[DFT (PBEsol)] NbMo5PtCu (Pmm2): near-Fermi-level density of states (DOS, window half-width ≈ 0.2 eV) = 1.031 states/eV per atom, VRH shear modulus G = 98.58 GPa, polycrystalline Young's modulus (Hill) = 262.4 GPa, ν (Hill average) = 0.331, polycrystalline P-wave velocity = 5.835 km s⁻¹, speed of sound (shear waves, polycrystal) = 2.935 km s⁻¹
[r2SCAN meta-GGA] RhIr4Al5 (P4/mmm): near-Fermi-level density of states (DOS, window half-width ≈ 0.2 eV) = 0.198 states/eV per atom